Computed values

Compound	Symmetry	Case	Functional	Work function φ [eV]
AlAu2Sr2(100) slab	Fdd2	film thickness 8.1 Å	r²SCAN	2.9